Calculated properties

Compound & Space group & Method & Formation energy referenced to the Cm phases of Sn₆Si₅C and Ge₆Si₅C [meV atom⁻¹] \\
\hline
Sn₅GeSi₅C & #8 & PBEsol & 21.18 \\